| Compound | Space group | Case | Functional | Paramagnetic Curie temperature θp by energy-mapping analysis with HSE06 [K] |
|---|---|---|---|---|
| MnFe2O5 | C2/c | transition: Néel | HSE06 fit to orders | -576 |